Computed values

Crystal	Space group	Functional	Result
NaLiRuO$_{3}$	C2/m	r2SCAN shifted to the HSE06 gap	n(589 nm) nearly ⊥ ab 2.17; b-axis refractive index at 589 nm 2.86; refractive index at 589 nm in a direction 9° from the a axis 4.02
RbTbZnTe3	Cmcm	r2SCAN+rVV10 shifted to the HSE06 gap	a-axis refractive index at 589 nm 3.01; b-axis refractive index at 589 nm 2.66; index of refraction along c at a wavelength of 589 nm 2.90
RbLiU2Se5	I4/mcm	r2SCAN+rVV10 shifted to the HSE06 gap	n(E ⊥ c) at 589 nm 2.74; index of refraction along c at a wavelength of 589 nm 2.70
BaMnPtO6	P312	r2SCAN shifted to the HSE06 gap	n(E ⊥ c) at 589 nm 1.13; index of refraction along c at a wavelength of 589 nm 2.11
RbIrSbO6	P312	r2SCAN shifted to the HSE06 gap	n(E ⊥ c) at 589 nm 2.80; index of refraction along c at a wavelength of 589 nm 2.08
RhAsP	P2$_{1}$	r2SCAN shifted to the HSE06 gap	b-axis refractive index at 589 nm 4.51; refractive index at 589 nm in a direction 12° from the a axis 4.74; 589 nm refractive index for polarization 36° off the c-axis 5.25
Sr$_{3}$Ir$_{2}$O$_{7}$	P2/c	r2SCAN shifted to the HSE06 gap	index of refraction along c at a wavelength of 589 nm 0.54; b-axis refractive index at 589 nm 0.56; RI (589 nm, ⊥ bc plane) 2.43
CuNiI$_{4}$	C2	r2SCAN+U+rVV10 shifted to the HSE06 gap	refractive index at 589 nm in a direction 23° from the a axis 2.07; index of refraction at 17° to the b-axis for a wavelength of 589 nm 2.30; 589 nm refractive index for polarization 58° off the c-axis 2.85
Tl$_{2}$MnBr$_{2}$Cl$_{2}$	C2/m	r2SCAN+U+rVV10 shifted to the HSE06 gap	589 nm refractive index for polarization 21° off the c-axis 2.08; b-axis refractive index at 589 nm 2.14; refractive index at 589 nm in a direction 48° from the a axis 2.15
HgTiCl$_{3}$	P$\bar{1}$	r2SCAN+U+rVV10 shifted to the HSE06 gap	589 nm refractive index for polarization 46° off the c-axis 2.08; index of refraction at 53° to the b-axis for a wavelength of 589 nm 2.16; refractive index at 589 nm in a direction 22° from the a axis 2.36
CsKLiBr3	Cmcm	r2SCAN+rVV10 shifted to the HSE06 gap	a-axis refractive index at 589 nm 1.67; b-axis refractive index at 589 nm 1.66; index of refraction along c at a wavelength of 589 nm 1.66
NaCrF6	Pnma	r2SCAN+U shifted to the HSE06 gap	a-axis refractive index at 589 nm 1.72; b-axis refractive index at 589 nm 1.68; index of refraction along c at a wavelength of 589 nm 1.79